- monoclinic KSbO (P21/m): hybrid DFT (HSE06) computed electronic band gap 0.0 eV